Computed values

crystal & space group & method & largest principal value of the r2SCAN BTE lattice thermal conductivity tensor at room temperature [W m-1 K-1] \\
\hline
In$_{4}$P$_{3}$Sb & P$\bar{4}$3m & r2SCAN+rVV10 & 18.63 \\